First-principles data

Formula	System	Method	Remark	Result
β-Si3N4(0001) (OH: 6.0 nm⁻², NH: 6.0 nm⁻²)	band of the bend of NH bonded to two Si (mixed with the torsion of OH bonded to Si; the lower in wavenumber of 2 such; one mode per cell) at the reacting site before the step O-H* + Hf(NMe2)4 → O-Hf(NMe2)3* + HNMe2, 1.5 nm² cell	DFT (PBEsol)	such values missed their lab check in r2SCAN+rVV10	harmonic wavenumber 854 cm-1
bare Si(100), with buckled dimers (p(2×2))	band of the Hf-N stretch of N bonded to two C and Hf (mixed with the symmetric Hf-C stretch of CH bonded to two C and Hf; the lower in wavenumber of 2 such; one mode per cell) at the reacting site after the step HfCp(NMe2)3 → Hf(C5H5)(NMe2)2* + NMe2*, 1.2 nm² cell	DFT (PBEsol)	the product may have lower forms	harmonic wavenumber 295 cm-1
SiO2(101) (α-cristobalite) terminated by 2.4 OH and 2.4 trimethylsilyloxy groups per nm²	band of the bend of OH bonded to Si (mixed with the rock of CH3 bonded to Si; 2 modes per cell) at the reacting site before the step O-H* + HfCl4 → O-HfCl3* + HCl, 1.6 nm² cell	r2SCAN+rVV10	such values missed their lab check in r2SCAN+rVV10; one of several forms of this termination	harmonic wavenumber (intensity-weighted mean) 867 cm-1
amorphous InGaZnO4 with 6.9 OH per nm²	band of the bend of OH bonded to Ga and In (mixed with the bend of OH bonded to two Zn; the 3rd highest in wavenumber of 4 such; one mode per cell) at the reacting site after the step O-H* + WF6 → O-WF5* + HF, 1.2 nm² cell	rev-vdW-DF2	such values missed their lab check in r2SCAN+rVV10; one small patch, and a learned potential made the glass; the product may have lower forms	harmonic wavenumber 856 cm-1